Calculated properties

When the gas-phase dissociation SiH2(OSiH3)⁻ → SiH(OSiH3)⁻ + H is calculated with ωB97M-V//ωB97X-D3(BJ) (remark: not checked against measurements), the 0 K dissociation energy is 3.26 eV. When the gas-phase dissociation TiF4(PH3)⁺ (in loosely held pieces) → TiF3(PH3)⁺ + F is calculated with ωB97M-V//ωB97X-D3(BJ) (remark: not checked against measurements), the 0 K dissociation energy is 3.15 eV. When the gas-phase dissociation SnH3(OMe)⁻ → SnH2(OMe)⁻ + H is calculated with ωB97M-V//ωB97X-D3(BJ) (remark: not checked against measurements; the ion is at best metastable), the 0 K dissociation energy is 0.93 eV. We ran ωB97M-V//ωB97X-D3(BJ) on the gas-phase dissociation Ir(O)H⁺ → IrO⁺ + H (remark: not checked against measurements) and found that its 0 K dissociation energy is 2.99 eV. We ran ωB97M-V//ωB97X-D3(BJ) on the InHBr + H⁺ dissociation channel of isolated InH2Br⁺ (remark: not checked against measurements) and found that its 0 K dissociation energy is 6.70 eV. When the gas-phase dissociation MnMe⁺ → Mn + CH3⁺ is calculated with ωB97M-V//ωB97X-D3(BJ) (remark: not checked against measurements), the 0 K dissociation energy is 4.33 eV. When the gas-phase dissociation Ti(OEt)3⁻ → Ti(OEt)2⁻ + OEt is calculated with ωB97M-V//ωB97X-D3(BJ) (remark: not checked against measurements; a structure keeps a stray imaginary mode), the 0 K dissociation energy is 4.05 eV. When the gas-phase dissociation SiFCl2I⁺ → SiCl2I⁺ + F is calculated with ωB97M-V//ωB97X-D3(BJ) (remark: not checked against measurements), the 0 K dissociation energy is 4.16 eV. When the dissociation of TaOF⁻ into TaO⁻ and F in the gas phase is calculated with ωB97M-V//ωB97X-D3(BJ) (remark: not checked against measurements), the 0 K dissociation energy is 6.78 eV. We ran ωB97M-V//ωB97X-D3(BJ) on the gas-phase dissociation SnPhCl3⁻ → SnPhCl2⁻ + Cl (remark: not checked against measurements) and found that its 0 K dissociation energy is 2.32 eV. When the gas-phase fragmentation [CBr3I]⁺ (rearranged structure) → Br⁺ + CBr2I is calculated with ωB97M-V//ωB97X-D3(BJ) (remark: not checked against measurements; the ion is at best metastable), the 0 K dissociation energy is 4.41 eV. When the Fe(CO) + I⁺ dissociation channel of isolated FeI(CO)⁺ is calculated with ωB97M-V//ωB97X-D3(BJ) (remark: not checked against measurements; includes a large, rough spin-orbit shift; a ground state's spin is unsure), the 0 K dissociation energy is 6.04 eV.